{"compound": "In0.67Si0.15Sn0.1Zn0.08O1.59 glass", "method": "r²SCAN+rVV10", "remark": "a learned potential made the glass", "electronic dielectric constant": 4.05, "relative permittivity εr (static)": 13.5}
{"compound": "amorphous Zn80In20 oxide", "method": "r²SCAN+rVV10", "remark": "a learned potential made the glass", "electronic dielectric constant": 4.47, "relative permittivity εr (static)": 13.6}
{"compound": "silicon yttrium oxynitride glass (Y/(Si+Y) = 0.14, N/(N+O) = 0.72)", "method": "r²SCAN+rVV10", "remark": "a learned potential made the glass", "electronic dielectric constant": 3.84, "relative permittivity εr (static)": 9.63}
{"compound": "Ta0.51Te0.49O2.25 glass", "method": "r²SCAN+rVV10", "remark": "a learned potential made the glass", "electronic dielectric constant": 4.41, "relative permittivity εr (static)": 22.0}
{"compound": "Ge0.13Si0.18Te0.22Se0.47 glass", "method": "r²SCAN+rVV10", "remark": "a learned potential made the glass", "electronic dielectric constant": 7.11, "relative permittivity εr (static)": 12.2}
{"compound": "amorphous Si58Zn33Sr9 oxide", "method": "r²SCAN+rVV10", "remark": "a learned potential made the glass", "electronic dielectric constant": 2.60, "relative permittivity εr (static)": 6.81}
{"compound": "Si-H-C glass (25 at.% H and 23 at.% C, balance Si, density 2.187 g/cm³)", "method": "r²SCAN+rVV10", "remark": "a learned potential made the glass", "electronic dielectric constant": 9.87, "relative permittivity εr (static)": 12.9}
{"compound": "H-N-B-Si glass (31 at.% N, 22 at.% B and 15 at.% Si, balance H, density 1.967 g/cm³)", "method": "r²SCAN+rVV10", "remark": "a learned potential made the glass", "electronic dielectric constant": 3.55, "relative permittivity εr (static)": 5.61}
{"compound": "Hf0.85Si0.1Al0.05O1.98 glass", "method": "r²SCAN+rVV10", "remark": "a learned potential made the glass", "electronic dielectric constant": 4.12, "relative permittivity εr (static)": 17.4}
{"compound": "Si0.72P0.28O2.14 glass", "method": "r²SCAN+rVV10", "remark": "a learned potential made the glass", "electronic dielectric constant": 2.23, "relative permittivity εr (static)": 4.26}
{"compound": "B0.58Si0.24Y0.18O1.62 glass", "method": "r²SCAN+rVV10", "remark": "a learned potential made the glass", "electronic dielectric constant": 2.57, "relative permittivity εr (static)": 6.28}
{"compound": "La0.4Sr0.36Zr0.24O1.44 glass", "method": "r²SCAN+rVV10", "remark": "a learned potential made the glass", "electronic dielectric constant": 3.94, "relative permittivity εr (static)": 22.1}